Calculated properties

Task: estimate the r²SCAN+SOC result for a neutral Zr-on-Ir antisite in Zr4IrGa (space group P4/mcc) (24-atom cell).
Answer: average DOS within approximately ±0.4 eV of the Fermi level 1.048 states/eV per atom

Task: estimate the PBEsol result for ZrMnZn3Cu (space group R3m).
Answer: S-wave velocity of the polycrystalline material 2.946 km/s and θ$_D$ from elastic constants 404.3 K